Relaxed structures from a DFT study of the aqueous cleavage of the Si-H bond of Si-H on the dimer of a nine-atom cage cut from Si(100) and capped with H (a cluster model of silicon) by NH2O⁻; 3 further explicit waters

They can include metastable forms and fragments. Learned potentials proposed many of the starting structures.

The reactants' complex (22 H, 1 N, 4 O and 9 Si atoms, charge -1, singlet), relaxed in B3LYP-D4 in a continuum of water:
36
pbc="F F F"
Si -3.839 0.604 -0.873
Si -2.94 -0.844 -2.496
Si -1.942 -2.685 -1.434
Si -0.22 -1.623 -0.23
Si -1.32 -0.732 1.65
Si -2.234 1.228 0.734
Si -0.406 2.137 -0.423
Si 0.391 0.24 -1.565
H 1.839 0.3 -1.899
Si -1.015 0.11 -3.447
O 2.376 0.565 1.899
N 3.301 1.153 0.985
O 2.931 -1.912 2.271
O 4.274 -1.121 -0.172
O 1.283 2.316 3.421
H -4.985 -0.07 -0.2
H -4.368 1.825 -1.543
H -3.983 -1.215 -3.493
H -1.41 -3.627 -2.458
H -2.865 -3.437 -0.542
H 0.914 -2.527 0.099
H -0.403 -0.43 2.779
H -2.374 -1.662 2.14
H -2.841 2.148 1.737
H 0.599 2.72 0.507
H -0.82 3.199 -1.38
H -0.474 -0.801 -4.494
H -1.248 1.444 -4.064
H 3.96 1.723 1.527
H 3.92 -1.691 0.538
H 2.123 -2.406 2.071
H 2.783 1.828 0.41
H 3.982 -0.211 0.15
H 1.711 1.621 2.795
H 0.613 2.758 2.88
H 2.687 -0.922 2.12

The products' complex (22 H, 1 N, 4 O and 9 Si atoms, charge -1, singlet), relaxed in B3LYP-D4 in a continuum of water:
36
pbc="F F F"
Si -1.565 -1.308 3.411
Si 0.533 -0.309 3.069
Si 0.196 1.894 2.339
Si -0.831 1.561 0.25
Si -3.049 1.038 0.816
Si -2.833 -1.21 1.44
Si -1.545 -1.898 -0.402
Si 0.36 -0.348 -0.654
H 3.448 -3.298 -1.545
Si 1.54 -1.277 1.177
O 1.652 0.93 -1.039
N 2.786 0.431 -1.778
O -0.845 0.627 -3.969
O 0.826 2.686 -2.97
O 0.608 -1.034 -2.212
H -2.278 -0.633 4.536
H -1.373 -2.73 3.824
H 1.351 -0.409 4.315
H -0.607 2.707 3.3
H 1.515 2.576 2.189
H -0.77 2.828 -0.54
H -3.967 1.143 -0.357
H -3.595 1.938 1.874
H -4.147 -1.891 1.65
H -2.507 -1.86 -1.557
H -1.199 -3.353 -0.267
H 1.463 -2.766 1.263
H 2.998 -0.937 1.201
H 3.491 0.165 -1.082
H 3.172 1.246 -2.265
H 3.019 -2.671 -1.587
H -0.419 -0.067 -3.42
H 0.338 3.428 -2.584
H 1.073 2.117 -2.196
H -0.342 1.432 -3.72
H 1.504 -0.747 -2.512

An intermediate (22 H, 1 N, 4 O and 9 Si atoms, charge -1, singlet), relaxed in B3LYP-D4 in a continuum of water:
36
pbc="F F F"
Si -3.668 0.191 -1.734
Si -2.949 -2.037 -1.579
Si -2.584 -2.593 0.671
Si -0.785 -1.177 1.194
Si -1.822 0.921 1.451
Si -2.065 1.617 -0.775
Si 0.069 1.215 -1.694
Si 0.691 -0.807 -0.639
H 1.845 -1.726 -0.92
Si -0.702 -2.121 -2.252
O 1.897 0.181 0.492
N 2.719 -0.59 1.368
O 4.208 1.455 2.531
O 1.785 2.683 1.556
O 3.914 1.379 -0.943
H -3.863 0.551 -3.169
H -4.983 0.398 -1.059
H -3.942 -2.937 -2.24
H -2.217 -4.037 0.772
H -3.741 -2.369 1.584
H -0.097 -1.561 2.464
H -0.979 1.873 2.23
H -3.134 0.825 2.154
H -2.501 3.038 -0.909
H 0.919 2.417 -1.45
H -0.033 1.063 -3.174
H -0.606 -1.786 -3.713
H -0.345 -3.582 -2.196
H 2.097 -1.082 2.02
H 3.157 -1.325 0.797
H 3.513 2.121 2.364
H 3.782 0.634 2.158
H 1.036 2.733 2.168
H 1.733 1.771 1.167
H 3.154 0.971 -0.458
H 4.499 1.692 -0.237

An intermediate (22 H, 1 N, 4 O and 9 Si atoms, charge -1, singlet), relaxed in B3LYP-D4 in a continuum of water:
36
pbc="F F F"
Si 1.317 -1.664 -3.791
Si 0.569 0.567 -3.787
Si -1.671 0.639 -3.086
Si -1.479 -0.163 -0.883
Si -1.302 -2.497 -1.115
Si 0.959 -2.713 -1.716
Si 1.959 -1.437 -0.013
Si 0.686 0.531 -0.186
H -2.269 1.292 3.06
Si 1.567 1.735 -2.008
O 0.721 1.33 1.299
N -0.227 2.428 1.349
O -0.798 1.788 4.961
O -1.307 -1.062 2.852
O 1.197 0.218 3.807
H 0.597 -2.421 -4.854
H 2.77 -1.698 -4.119
H 0.81 1.192 -5.118
H -2.585 -0.192 -3.917
H -2.16 2.046 -3.119
H -2.574 0.28 0.018
H -2.234 -3.033 -2.144
H -1.557 -3.211 0.166
H 1.446 -4.12 -1.762
H 3.413 -1.199 -0.22
H 1.766 -2.103 1.304
H 1.109 3.151 -2.019
H 3.055 1.718 -2.037
H -0.963 2.096 2.001
H 0.283 3.167 1.841
H -1.224 1.407 5.744
H -1.446 1.594 4.194
H -0.398 -0.886 3.161
H -1.729 -0.153 2.905
H 1.141 0.608 2.908
H 0.558 0.761 4.325

An intermediate (22 H, 1 N, 4 O and 9 Si atoms, charge -1, singlet), relaxed in B3LYP-D4 in a continuum of water:
36
pbc="F F F"
Si -1.672 -0.174 -3.657
Si -3.371 0.116 -2.066
Si -2.932 2.025 -0.776
Si -0.943 1.424 0.323
Si 0.653 1.675 -1.391
Si 0.407 -0.338 -2.573
Si 0.38 -1.984 -0.88
Si -0.711 -0.876 0.884
H -1.394 -1.494 2.063
Si -2.969 -1.432 -0.345
O 3.288 -0.02 0.938
N 3.496 1.205 1.641
O 1.541 1.457 3.608
O 1.881 -2.965 2.746
O 0.847 -0.633 1.798
H -1.62 0.94 -4.65
H -1.932 -1.42 -4.438
H -4.695 0.2 -2.758
H -2.759 3.301 -1.529
H -4.061 2.241 0.177
H -0.62 2.351 1.451
H 0.361 2.851 -2.263
H 2.04 1.854 -0.878
H 1.488 -0.566 -3.578
H 1.797 -2.399 -0.63
H -0.329 -3.204 -1.359
H -3.231 -2.815 -0.891
H -4.141 -1.228 0.588
H 4.452 1.153 2.005
H 3.502 1.948 0.935
H 2.293 1.423 2.948
H 1.921 1.129 4.437
H 1.5 -2.114 2.405
H 2.344 -3.342 1.983
H 2.362 -0.292 1.196
H 0.827 0.007 2.54

An intermediate (22 H, 1 N, 4 O and 9 Si atoms, charge -1, singlet), relaxed in B3LYP-D4 in a continuum of water:
36
pbc="F F F"
Si 2.031 -3.451 1.284
Si -0.113 -2.742 1.922
Si -1.442 -2.688 -0.008
Si -0.437 -0.933 -1.203
Si 1.444 -1.979 -2.146
Si 2.916 -1.985 -0.322
Si 2.662 0.252 0.374
Si 0.304 0.893 0.283
H 0.521 2.138 1.193
Si -0.008 -0.435 2.378
O -1.599 1.302 0.339
N -1.932 2.427 1.092
O -3.049 3.976 -0.934
O -1.528 2.636 -2.731
O 0.501 1.926 -1.211
H 2.926 -3.486 2.481
H 2.008 -4.85 0.757
H -0.64 -3.665 2.977
H -1.512 -3.993 -0.734
H -2.851 -2.363 0.378
H -1.358 -0.555 -2.332
H 1.204 -3.333 -2.735
H 2.037 -1.156 -3.246
H 4.302 -2.426 -0.678
H 3.595 1.022 -0.528
H 3.311 0.397 1.723
H 1.023 -0.247 3.462
H -1.294 -0.135 3.112
H -2.398 3.138 0.473
H -1.057 2.83 1.489
H -2.555 2.174 1.872
H -2.517 3.527 -1.645
H -0.761 2.341 -2.147
H -1.97 1.814 -2.991
H -2.801 4.912 -0.982
H 1.034 2.713 -1.019

A reactant or product on its own (15 H, 1 N, 1 O and 9 Si atoms, singlet), relaxed in B3LYP-D4 in a continuum of water:
26
pbc="F F F"
N -3.223 -0.216 -2.394
O -2.203 -1.144 -1.944
Si -1.111 -0.37 -0.917
Si -2.033 0.492 1.07
Si -0.157 0.361 2.48
Si 1.539 1.775 1.666
Si 2.054 1.321 -0.586
Si 2.577 -0.958 -0.817
Si 0.525 -1.95 -0.232
Si 0.457 -1.877 2.119
Si 0.09 1.414 -1.876
H -3.18 -0.269 -3.417
H -4.106 -0.663 -2.131
H -2.562 1.874 0.915
H -3.122 -0.379 1.595
H -0.454 0.684 3.904
H 1.101 3.194 1.794
H 2.765 1.605 2.496
H 3.127 2.238 -1.062
H 3.689 -1.41 0.062
H 2.945 -1.253 -2.23
H 0.319 -3.309 -0.805
H -0.592 -2.784 2.665
H 1.762 -2.249 2.729
H -0.621 2.717 -1.777
H 0.414 1.156 -3.307
